Computed values

K₂RbYI₆ (#146) by PET-MAD-S 1.6 (machine-learned potential) -> formation energy -1.83 eV per atom
HfPd₅ (#65) by DFT-r2SCAN -> formation energy -0.65 eV per atom
Ga₆BAs₇ (#160) by DFT-r2SCAN -> formation energy -0.31 eV per atom
PtPd₅GeSi₂ (#38) by SOGGA11 -> formation energy -0.62 eV per atom
Mg₂PtCu (#123) by DFT-PBEsol -> formation energy -0.45 eV per atom
LaLuInF₇ (#38) by BEEF-vdW (remark: doubtful: it includes the strain energy of another functional's geometry) -> formation energy -3.70 eV per atom
RbLiMgO₂ (#12) by PBEsol+D3 (remark: doubtful: it includes the strain energy of another functional's geometry) -> formation energy -2.13 eV per atom
BaSrZrNbO₆ (#216) by OFR2 (remark: doubtful: it includes the strain energy of another functional's geometry) -> formation energy -3.18 eV per atom
ZnHgSn2O6 (R3) by DFT-PBEsol -> formation energy -1.35 eV per atom
LaGe₂NbO₈ (#82) by DFT-HSE06 -> formation energy -2.39 eV per atom
Ba₃SrTa₂O₉ (#164) by r2SCAN+rVV10 (remark: doubtful: it includes the strain energy of another functional's geometry) -> formation energy -3.37 eV per atom
CsCdAs (C2/m) by PET-MAD-S 1.6 (machine-learned potential) (remark: doubtful: it relaxed to a cell whose proportions differ from the given one's by over 8%) -> formation energy -0.48 eV per atom
Au₄CuSn (#65) by SCAN+rVV10 (remark: doubtful: it includes the strain energy of another functional's geometry) -> formation energy -0.02 eV per atom
calcium hexafluorotitanate (CaTiF₆) (#225) by DFT-r2SCAN -> formation energy -3.92 eV per atom
MgV₂S₂O₄ (#12) by DFT (LDA) (remark: doubtful: it includes the strain energy of another functional's geometry) -> formation energy -2.08 eV per atom
Nb₅Mo (#123) by PET-OMat-S (machine-learned potential) -> formation energy -0.03 eV per atom